{"formula": "Sc4C3", "sg": "I-43d", "case": "point defect Au_Sc, 1 in 16", "xc": "DFT-HSE06", "calculated widest DOS gap near the Fermi level E_F [eV]": 0.879, "calculated gap between the highest occupied and lowest unoccupied levels [eV]": 0.000}
{"formula": "YAlGe", "sg": "I4/mmm", "case": "point defect Hf_Y, 1 in 10", "xc": "r2SCAN+SOC", "remark": "doubtful: it includes the strain energy of another functional's geometry", "substitution energy E_sub [eV]": 0.98}
{"formula": "(10-10)-oriented SrIn5 surface", "sg": "P6/mmm", "case": "9.0 Å film", "xc": "HISS", "work function φ [eV]": 3.90}
{"formula": "SrCaPd2O6", "sg": "Amm2", "xc": "DFT (LDA)", "direction-averaged hole mass m_h (harmonic mean) [m_0]": 2.067, "highest Γ-point phonon frequency of the simulation cell [cm⁻¹]": 669.5, "mixing energy relative to CaPdO3 and SrPdO3 in the Cmcm structure [meV per atom]": 7.476}
{"formula": "(100)-oriented PtNiSi surface", "sg": "P4/nmm", "case": "12.4 Å film", "xc": "r2SCAN-L", "work function φ [eV]": 4.85}
{"formula": "InB4P5", "sg": "Imm2", "case": "point defect Al_In, 1 in 5", "xc": "DFT-HSE06", "density of states within about 0.4 eV of the Fermi energy [states/eV per atom]": 0.013}
{"formula": "Ti2TaRu4Al", "sg": "R3m", "case": "Nb substituting for Ta, 1 in 4", "xc": "BEEF-vdW", "density of states within about 0.4 eV of the Fermi energy [states/eV per atom]": 0.198}
{"formula": "α-titanium", "xc": "DFT-r2SCAN", "density of states within about 0.4 eV of the Fermi energy [states/eV per atom]": 1.138}
{"formula": "Cd4Se3Te", "sg": "P-4m2", "case": "point defect Bi_Se (site 2 of 2), 1 in 12", "xc": "DFT-PBEsol", "remark": "doubtful", "cell spin magnetic moment [Bohr magnetons]": 0.333, "maximum atom-resolved spin moment [Bohr magnetons]": 0.094}
{"formula": "(101)-oriented Pt4NiAg surface", "sg": "P4/mmm", "case": "8.0 Å film", "xc": "DFT-HSE06", "work function φ [eV]": 4.88}
{"formula": "MgYNi2Ga2", "sg": "P-3m1", "xc": "SevenNet-l3i5 (machine-learned potential)", "G_VRH [GPa]": 30.88, "modulus of elasticity (Hill average) [GPa]": 83.90, "C11 [GPa]": 172.4, "C12 [GPa]": 95.36, "C13 [GPa]": 66.30, "C33 [GPa]": 118.3}
{"formula": "Hf2TaSSe5", "sg": "Cm", "xc": "DFT-r2SCAN", "calculated band gap [eV]": 0.00}
{"formula": "(11-20)-oriented Ti2FeCoSb2 surface", "sg": "R3m", "case": "4.1 Å film", "xc": "PET-OMat-S (machine-learned potential)", "surface energy [J/m^2]": 1.49}
{"formula": "(100)-oriented MgLaRhSi2 surface", "sg": "I-4m2", "case": "10.3 Å film", "xc": "DFT (LDA)", "work function φ [eV]": 3.84}
{"formula": "Rb2PdBrCl2I", "sg": "Amm2", "xc": "DFT-HSE06", "θ_D from elastic constants [K]": 127.8}
{"formula": "ReOF2", "case": "neutral point defect V_F (site 2 of 2) in a sheet, 32-atom cell", "xc": "BLYP", "remark": "doubtful: a missing or small moment may come from starting with too little spin, or none", "calculated gap between the highest occupied and lowest unoccupied levels [eV]": 0.000}
{"formula": "Ra4TeSH4", "sg": "Cmmm", "xc": "DFT-PBEsol", "calculated band gap [eV]": 1.86}
{"formula": "Mn3Fe6Pt2Pd", "sg": "Pmm2", "case": "point defect Al_Pt (next to 6 Fe, 6 Mn, 1 Pd and 1 Pt), 1 in 4", "xc": "DFT-PBEsol", "density of states within about 0.4 eV of the Fermi energy [states/eV per atom]": 0.980, "spin polarization ratio near the Fermi energy [%]": -1.91, "cell spin magnetic moment [Bohr magnetons]": 48.93, "maximum atom-resolved spin moment [Bohr magnetons]": 3.037}
{"formula": "Sc3TaNb2C6", "sg": "C2/m", "xc": "PET-MAD-S 1.6 (machine-learned potential)", "remark": "without LO-TO splitting", "highest optical phonon frequency at Γ [cm⁻¹]": 680}
{"formula": "Ge3Si", "sg": "Pmc2_1", "xc": "TASK", "calculated widest DOS gap near the Fermi level E_F [eV]": 0.788, "calculated gap between the highest occupied and lowest unoccupied levels [eV]": 0.788}
{"formula": "(010)-oriented MnCr2WO8 surface", "sg": "Cmmm", "case": "9.6 Å film", "xc": "DFT-HSE06", "remark": "not the ground state; doubtful", "electron affinity χ [eV]": 6.31}
{"formula": "TaIr5", "sg": "Cmmm", "xc": "vdW-DF2", "density of states within about 0.2 eV of the Fermi energy [states/eV per atom]": 0.708}
{"formula": "(110)-oriented Pt3Au surface", "sg": "Pmmm", "case": "6.9 Å film", "xc": "WC", "remark": "doubtful", "density of states within about 0.2 eV of the Fermi energy [states/eV per atom]": 1.547}
{"formula": "HfTa2TiSe8", "case": "point defect Br_Se (site 1 of 8) in a sheet, 1 in 32", "xc": "DFT-HSE06", "density of states within about 0.4 eV of the Fermi energy [states/eV per atom]": 0.212}